Simulation summary

PBEsol + Landauer transport gives Ta at the Σ11 [1-10] symmetric tilt grain boundary with (113) boundary plane in fcc Cu (substituting for Cu, 3.14 solute atoms per nm²) (remark: the same calculation in r2SCAN missed its lab check on pure metals' clean boundaries; may not be converged) a specific resistance added to the clean boundary's of 0.835 fΩ m², a specific resistance of 0.900 fΩ m², a mean electron reflection probability of 50.5 % and a Landauer conductance per area of 0.5618 ×10¹⁵ S/m².